Within DD-PBE0 on HSE06 geometries, a pair made of C-site Cl and antisite C on the Si sublattice in 4H-SiC in #186 (4H polytype, charge +2, spin 1/2, on the hexagonal site of Si and the quasi-cubic site of C, about Cs symmetry, nucleus: Si with 4 C at 1.87 to 1.92 Å, 2.8 Å from the atom with the most spin, mean of 2 alike) (remark: the isotropic part lacks core polarization) is found to have an isotropic ²⁹Si hyperfine parameter A$_{iso}$ of -17.4 MHz and a ²⁹Si anisotropic HFCC A$_{aniso}$ (A∥ = A$_{iso}$ + 2A_aniso) of -1.57 MHz.